Compound  Space group  System  Theory  Formation energy with Fermi level at valence band top (charge +4) [eV]  Formation energy with Fermi level at valence band top (charge +2) [eV]  Formation energy with Fermi level at valence band top (charge +1) [eV]  Formation energy with Fermi level at valence band top (charge -1) [eV]  Formation energy with Fermi level at valence band top (charge -2) [eV]
Sr2ZrO4  No. 55  strontium vacancy, at the allowed chemical potentials that minimize its formation energy  r2SCAN with HSE06 band edges  1.61  2.18  2.93  4.69  5.85